tetragonal perovskite strontium hafnate, Zn_i center
functional: the study of a defect (r2SCAN, against HSE06's band edges)
energy of formation of the defect with the Fermi energy at the gap centre, in the growth limit that favours it: 3.06 eV
interstitial formation energy at mid-gap (elemental reference): 3.06 eV

Mg2GaSbN4 (Pmn21, #31), Be_i center
functional: the study of a defect (r2SCAN, against HSE06's band edges)
energy of formation of the defect with the Fermi energy at the gap centre, in the growth limit that favours it: 1.76 eV
interstitial formation energy at mid-gap (elemental reference): -0.46 eV

matlockite-type praseodymium oxychloride, H_i center
functional: the study of a defect (r2SCAN+rVV10, against HSE06's band edges)
energy of formation of the defect with the Fermi energy at the gap centre, in the growth limit that favours it: 1.36 eV

wolframite indium tantalate, Ni_i center
functional: the study of a defect (r2SCAN, against HSE06's band edges)
energy of formation of the defect with the Fermi energy at the gap centre, in the growth limit that favours it: 0.52 eV
mid-gap formation enthalpy ΔHf of the Ni interstitial (Δμ_Ni = 0 relative to the element): 0.52 eV

antiferroelectric lead zirconate, Cu_Pb center
functional: the study of a defect (r2SCAN, against HSE06's band edges)
energy of formation of the defect with the Fermi energy at the gap centre, in the growth limit that favours it: 1.05 eV

WZ indium phosphide, Cl_i center
functional: the study of a defect (r2SCAN+rVV10, against HSE06's band edges)
energy of formation of the defect with the Fermi energy at the gap centre, in the growth limit that favours it: 2.40 eV
interstitial formation energy at mid-gap (elemental reference): 0.68 eV

Zr3O3N2 (Cmcm, #63), Mg_Zr center
functional: the study of a defect (r2SCAN, against HSE06's band edges, with one trapped carrier's self-interaction removed)
energy of formation of the defect with the Fermi energy at the gap centre, in the growth limit that favours it: 2.56 eV

tetraarsenic tetrasulfide (As4S4) (C2/c, #15), H_i center
functional: the study of a defect (r2SCAN+rVV10, against HSE06's band edges)
energy of formation of the defect with the Fermi energy at the gap centre, in the growth limit that favours it: 1.59 eV

Ca2GeO4 (Pnma), interstitial Mg
functional: the study of a defect (r2SCAN, against HSE06's band edges)
energy of formation of the defect with the Fermi energy at the gap centre, in the growth limit that favours it: 0.91 eV
interstitial formation energy at mid-gap (elemental reference): -1.66 eV

luzonite-type In3GaAs4 (P-43m, #215), H_i center
functional: the study of a defect (r2SCAN+rVV10, against HSE06's band edges)
energy of formation of the defect with the Fermi energy at the gap centre, in the growth limit that favours it: 1.56 eV

MgCdSi2P4 (I-4), interstitial Pd
functional: the study of a defect (r2SCAN, against HSE06's band edges)
energy of formation of the defect with the Fermi energy at the gap centre, in the growth limit that favours it: 1.67 eV
interstitial formation energy at mid-gap (elemental reference): 0.81 eV

anti-K2NiF4-type Ca4Bi2O, Si_Bi center
functional: the study of a defect (r2SCAN+rVV10, against HSE06's band edges)
energy of formation of the defect with the Fermi energy at the gap centre, in the growth limit that favours it: 0.26 eV
mid-gap defect formation energy minimised over sites and allowed chemical potentials: 0.26 eV

antiperovskite Ca3SnO (Pm-3m), C on O's site
functional: the study of a defect (r2SCAN, against HSE06's band edges)
energy of formation of the defect with the Fermi energy at the gap centre, in the growth limit that favours it: 1.15 eV

scheelite-type yttrium orthovanadate, Co_V center
functional: the study of a defect (r2SCAN, against HSE06's band edges)
energy of formation of the defect with the Fermi energy at the gap centre, in the growth limit that favours it: 1.54 eV

tetragonal SiS2 (I-42d), Sb on Si's site
functional: the study of a defect (r2SCAN, against HSE06's band edges)
energy of formation of the defect with the Fermi energy at the gap centre, in the growth limit that favours it: 1.27 eV

Ca2MgO3 (P-3m1, #164), V_Ca center
functional: the study of a defect (r2SCAN, against HSE06's band edges, with one trapped carrier's self-interaction removed)
energy of formation of the defect with the Fermi energy at the gap centre, in the growth limit that favours it: -0.18 eV